Calculated properties

hydroxylated hexagonal La₂O₃(0001) surface at a coverage of 10.0 OH nm⁻², surface O atom (bonded to 3 La, and to Mo of the adsorbate; 0.8 Å below the adsorbate-free surface's top heavy atom) beside intact adsorbed MoO2Cl2, coverage 0.83 per nm²; r2SCAN+rVV10 (remark: one of several forms of this termination; the surface is metastable, as it has a lower form; partly dissociated, with a bond stretched by over 18%; a bond of the surface opens); d_min(O–La) 2.48 angstrom; longest O-La bond distance 2.71 angstrom; bond length between surface O and adsorbate Mo 1.86 angstrom